Calculated properties

1. ThNi2Al in Pmma, (001) slab, spin polarization neglected: r2SCAN work function 3.7 eV
2. Pt2In3 in P-3m1, (11-20) surface: r2SCAN work function 4.6 eV
3. ThNi5 in P6/mmm, (11-21) slab: r2SCAN work function 4.0 eV
4. ZrNb2C2 in C2/c, (131) surface: PBEsol work function 3.8 eV